Simulation summary

| formula | case | functional | remark | d_min(Hf–O) [Å] | distance from Hf to its farthest bonded O neighbor [Å] | Hf–O(ads) bond length [Å] |
|---|---|---|---|---|---|---|
| hydroxylated (1̄11) surface of monoclinic HfO₂ with 2.3 terminal and 2.3 bridging OH groups per nm² | surface Hf atom (bonded to 6 O, and to O of the adsorbate; 1.8 Å below the adsorbate-free surface's top heavy atom) beside the adsorbed product of the step O-MoF5* + H2O → O-MoF4(OH)* + HF (earlier: MoF6 binds at O-H and loses F as HF), adsorbed at an areal density of 0.76/nm² | r2SCAN+rVV10 | the product may have lower forms | 2.04 | 2.28 | 2.26 |